{"compound": "ordered Ba₀.₅Ca₂.₅Zn₂", "space_group": "P4/mmm, No. 123", "method": "r2SCAN", "Ca–Zn nearest-neighbor distance [Å]": 3.16, "nearest-neighbour Ba–Ba distance [Å]": 3.71}